Simulation summary

Within DFT-r2SCAN, CaAu2(SO4)4 (C2/m) is found to have an electron m* at 16° relative to the a–b plane normal of 9.9 m_0 and an electron effective mass along b of 14 m_0.

Rb2Pd3PtO6 (#166) was studied in DFT-r2SCAN, where its electron mass m* in the basal (ab) plane equals 4.4 m_0 and its electron effective mass m_e* along the c direction equals 7.6 m_0.

Within r2SCAN+rVV10, Ba6Sb2PN (#14) is found to have an electron effective mass along b of 0.55 m_0, an electron m* at 7° relative to the a–b plane normal of 0.68 m_0 and a m_e* (7° from [100]) of 1.4 m_0.

Ta4Pt5Sn5 (I-4) was studied in DFT-r2SCAN, where its electron mass m* in the basal (ab) plane equals 1.6 m_0 and its electron effective mass m_e* along the c direction equals 0.60 m_0.

Within r2SCAN+rVV10, orthorhombic BiSbSe3 (#62) is found to have an electron m* (∥ a) of 0.30 m_0, an electron effective mass m_e* along the c direction of 0.49 m_0 and an electron effective mass along b of 0.67 m_0.

Within DFT-r2SCAN, PbFCl-type zirconium oxysulfide is found to have an electron mass m* in the basal (ab) plane of 0.36 m_0 and an electron effective mass m_e* along the c direction of 0.83 m_0.

Within DFT-r2SCAN, CsReO2Cl4 (#14) is found to have an electron m* (∥ a) of 15 m_0 and an electron effective mass along b of 25 m_0.

Within DFT-r2SCAN, CuInGeS4 (#82) is found to have an electron mass m* in the basal (ab) plane of 0.23 m_0 and an electron effective mass m_e* along the c direction of 0.31 m_0.

Within r2SCAN+U+rVV10, ordered NiI0.5Br1.5 (#164) is found to have an electron mass m* in the basal (ab) plane of 3.2 m_0.

Within DFT-r2SCAN, La2Mn2O3Se2 (#139) is found to have an electron mass m* in the basal (ab) plane of 0.84 m_0 and an electron effective mass m_e* along the c direction of 4.1 m_0.

FrPdF5 (#74) was studied in DFT-r2SCAN, where its electron m* (∥ a) equals 0.52 m_0, its electron effective mass m_e* along the c direction equals 12 m_0 and its electron effective mass along b equals 28 m_0.

HfH2Te (R3m) was studied in DFT-r2SCAN, where its electron mass m* in the basal (ab) plane equals 0.31 m_0 and its electron effective mass m_e* along the c direction equals 0.33 m_0.

Within DFT-r2SCAN, Bi3W2SbO12 (P1) is found to have an electron effective mass at 7° from the b axis of 0.73 m_0, an electron mass in a direction 7° away from the perpendicular to the b–c plane of 2.4 m_0 and a m_e* (⊥ ab) of 17 m_0.

Cs3(BF4)F2 (#36) was studied in DFT-r2SCAN, where its electron effective mass along b equals 0.53 m_0, its electron effective mass m_e* along the c direction equals 0.59 m_0 and its electron m* (∥ a) equals 0.59 m_0.

Within r2SCAN+rVV10, K3Sm2ErSe6 (#12) is found to have an electron m* (∥ a) of 0.46 m_0, an electron effective mass along b of 0.46 m_0 and a m_e* (⊥ ab) of 0.72 m_0.

KP5 (#26) was studied in r2SCAN+rVV10, where its electron effective mass m_e* along the c direction equals 0.51 m_0, its electron m* (∥ a) equals 1.4 m_0 and its electron effective mass along b equals 2.0 m_0.

Within r2SCAN+rVV10, C24H23BrO3 (P1) is found to have a m_e* (4° from [100]) of 4.3 m_0 and an electron m* at 10° relative to the a–b plane normal of 25 m_0.

nickel tetrachloroaluminate (#15) was studied in r2SCAN+U+rVV10, where its electron effective mass along b equals 17 m_0.

Y3Ga5HfO14 (#150) was studied in DFT-r2SCAN, where its electron mass m* in the basal (ab) plane equals 0.46 m_0 and its electron effective mass m_e* along the c direction equals 0.35 m_0.

Within r2SCAN+rVV10, Rb2PtI4Br2 (I4/mmm) is found to have an electron mass m* in the basal (ab) plane of 0.33 m_0 and an electron effective mass m_e* along the c direction of 0.55 m_0.

Within r2SCAN+rVV10, Rb3La2PuTe6 (#12) is found to have an electron effective mass along b of 9.7 m_0 and a m_e* (2° from [100]) of 37 m_0.

Within DFT-r2SCAN, TlAsTeO6 (#149) is found to have an electron mass m* in the basal (ab) plane of 0.41 m_0 and an electron effective mass m_e* along the c direction of 0.40 m_0.

Rb6MgS4 (#186) was studied in r2SCAN+rVV10, where its electron mass m* in the basal (ab) plane equals 0.46 m_0 and its electron effective mass m_e* along the c direction equals 0.49 m_0.

Within r2SCAN+U+rVV10, ferrous chloride (#12) is found to have an electron effective mass along b of 0.84 m_0 and an electron m* (∥ a) of 5.9 m_0.